DFT results

[EAM (force field)] Al1 Cu8 in I4/mmm, No. 139: C44 = 45.16 GPa, Hill-averaged Poisson ratio = 0.381, longitudinal sound speed in the polycrystalline material = 4.064 km/s, transverse acoustic velocity vT in polycrystalline form = 1.785 km/s, θD from the mean sound velocity = 259.7 K
[PET-MAD-S 1.6 (machine-learned potential)] C5 Si3 Ti2 in P3m1, No. 156: C44 = 81.59 GPa, Hill-averaged Poisson ratio = 0.248, longitudinal sound speed in the polycrystalline material = 9.826 km/s, transverse acoustic velocity vT in polycrystalline form = 5.691 km/s, θD from the mean sound velocity = 835.9 K
[PET-OMat-S (machine-learned potential)] Ru1 Y2 Zn2 in I4/mmm, No. 139: C44 = 32.27 GPa, Hill-averaged Poisson ratio = 0.319, longitudinal sound speed in the polycrystalline material = 4.070 km/s, transverse acoustic velocity vT in polycrystalline form = 2.099 km/s, θD from the mean sound velocity = 255.9 K
[PET-MAD-S 1.6 (machine-learned potential)] Cu1 Ga1 Ge1 in P4/nmm, No. 129: C44 = 34.22 GPa, Hill-averaged Poisson ratio = 0.342, longitudinal sound speed in the polycrystalline material = 4.321 km/s, transverse acoustic velocity vT in polycrystalline form = 2.116 km/s, θD from the mean sound velocity = 278.4 K
[PET-OMAD-S (machine-learned potential)] In5 P3 Sb2 in R3m, No. 160: C44 = 21.59 GPa, Hill-averaged Poisson ratio = 0.308, empirical-model Hv = 3.507 GPa, longitudinal sound speed in the polycrystalline material = 3.999 km/s, transverse acoustic velocity vT in polycrystalline form = 2.105 km/s, θD from the mean sound velocity = 228.5 K
[Stillinger-Weber (force field)] Cd1 Hg5 S4 Te2 in P3m1, No. 156: C44 = 18.72 GPa, Hill-averaged Poisson ratio = 0.343, longitudinal sound speed in the polycrystalline material = 3.274 km/s, transverse acoustic velocity vT in polycrystalline form = 1.601 km/s, θD from the mean sound velocity = 177.3 K
[PET-OMAD-S (machine-learned potential)] Pt1 Ti1 Zr2 in P4/mmm, No. 123: C44 = 62.12 GPa, Hill-averaged Poisson ratio = 0.357, longitudinal sound speed in the polycrystalline material = 4.290 km/s, transverse acoustic velocity vT in polycrystalline form = 2.025 km/s, θD from the mean sound velocity = 256.0 K
[PET-OMat-S (machine-learned potential)] In2 Lu1 Zr3 in P-3m1, No. 164: C44 = 38.37 GPa, Hill-averaged Poisson ratio = 0.286, longitudinal sound speed in the polycrystalline material = 4.185 km/s, transverse acoustic velocity vT in polycrystalline form = 2.291 km/s, θD from the mean sound velocity = 266.2 K
[DFT (PBEsol)] Zn3 Zr1 in Pm-3m, No. 221: C44 = 79.03 GPa, Drude ħω_p (rms average over x, y and z) = 4.779 eV, ρ × λ (directional average) = 10.51 10⁻¹⁶ Ω m², Hill-averaged Poisson ratio = 0.295, longitudinal sound speed in the polycrystalline material = 4.895 km/s, transverse acoustic velocity vT in polycrystalline form = 2.639 km/s
[PET-MAD-S 1.6 (machine-learned potential)] Al2 Cu1 Pt2 Ru1 in P-4m2, No. 115: C44 = 10.30 GPa, Hill-averaged Poisson ratio = 0.452, longitudinal sound speed in the polycrystalline material = 4.152 km/s, transverse acoustic velocity vT in polycrystalline form = 1.230 km/s, θD from the mean sound velocity = 163.1 K
[PET-OMat-S (machine-learned potential)] Pt1 Te2 Ti6 in P-62m, No. 189: C44 = 52.09 GPa, Hill-averaged Poisson ratio = 0.329, longitudinal sound speed in the polycrystalline material = 4.914 km/s, transverse acoustic velocity vT in polycrystalline form = 2.480 km/s, θD from the mean sound velocity = 314.1 K
[MACE-MPA-0 (machine-learned potential)] MgAg2TiS4 in I-4: C44 = 20.45 GPa, Hill-averaged Poisson ratio = 0.364, longitudinal sound speed in the polycrystalline material = 4.281 km/s, transverse acoustic velocity vT in polycrystalline form = 1.976 km/s, θD from the mean sound velocity = 231.3 K
[PET-MAD-S 1.6 (machine-learned potential)] Al2 C2 Sr1 in P-3m1, No. 164: C44 = 101.4 GPa, Hill-averaged Poisson ratio = 0.155, longitudinal sound speed in the polycrystalline material = 8.056 km/s, transverse acoustic velocity vT in polycrystalline form = 5.147 km/s, θD from the mean sound velocity = 694.7 K
[DFT (PBEsol)] Cr1 Mo1 Ta2 in Fm-3m, No. 225: C44 = 57.80 GPa, Hill-averaged Poisson ratio = 0.357, longitudinal sound speed in the polycrystalline material = 4.980 km/s, transverse acoustic velocity vT in polycrystalline form = 2.351 km/s, θD from the mean sound velocity = 316.5 K
[MACE-MPA-0 (machine-learned potential)] La2 Ni1 Zn1 in R3m, No. 160 (remark: doubtful: it relaxed to a cell whose proportions differ from the given one's by over 8%): C44 = 18.77 GPa, Hill-averaged Poisson ratio = 0.325, longitudinal sound speed in the polycrystalline material = 2.991 km/s, transverse acoustic velocity vT in polycrystalline form = 1.525 km/s, θD from the mean sound velocity = 176.6 K
[PET-MAD-S 1.6 (machine-learned potential)] Ag1 Br2 Cl4 Fr2 Sb1 in I4/mmm, No. 139: C44 = 7.69 GPa, Hill-averaged Poisson ratio = 0.327, longitudinal sound speed in the polycrystalline material = 2.961 km/s, transverse acoustic velocity vT in polycrystalline form = 1.503 km/s, θD from the mean sound velocity = 157.7 K